Computed values

- AsB3InPSb2 [P1]: DFT-LDA energy relative to the composition-weighted average of InB3P2Sb2 and InB3As2Sb2 in their C2 forms 0.853 meV per atom